Task: estimate the BEEF-vdW result for Ni3Cu(11-20) surface [No. 166] (4.9 Å slab) (remark: doubtful: it includes the strain energy of another functional's geometry).
Answer: surface energy per unit area 2.10 J/m²